DFT results

r²SCAN run on cubic Ru2MnW (Fm-3m, #225) finished: atomic volume = 14.3 Å3/atom
HSE run on CaBi2OsO8 (P2/m) finished: calculated VBM–CBM gap = 0.20 eV